TiRh2Pd [P4/mmm] by r²SCAN => bulk modulus B 235 GPa
V2Ga3Al4 [C2/m] by r²SCAN => bulk modulus B 121 GPa
AgAlSiO4 [I-4] by r²SCAN => bulk modulus B 87 GPa
C15 ZrCo2 by r²SCAN => bulk modulus B 165 GPa [experiment: bulk modulus 153 GPa]
Ca12Al14O33 [I-4] by r²SCAN => bulk modulus B 105 GPa
Pr7Pt3 [P63mc] by r²SCAN => bulk modulus B 54 GPa
RbFeCr2O8 [Pnma] by r2SCAN+U => bulk modulus B 34 GPa
ScZr2Ni4Ge2Si2 [Immm] by r²SCAN => bulk modulus B 161 GPa
BaSiS3 [C2/c] by r2SCAN+rVV10 => bulk modulus B 34 GPa
La5Sc3 [Cmmm] by r²SCAN => bulk modulus B 32 GPa
CaMgAu5 [I-4m2] by r²SCAN => bulk modulus B 102 GPa
CaV2Al4 [I4/mmm] by r²SCAN => bulk modulus B 89 GPa
Ca3BiN [P63/mmc] by r2SCAN+rVV10 => bulk modulus B 42 GPa
Sr2CuAuP2 [P-6m2] by r²SCAN => bulk modulus B 71 GPa
C12H14N2S6 [P-1] by r2SCAN+rVV10 => bulk modulus B 12 GPa
Ti8Nb2Rh [C2/m] by r²SCAN => bulk modulus B 129 GPa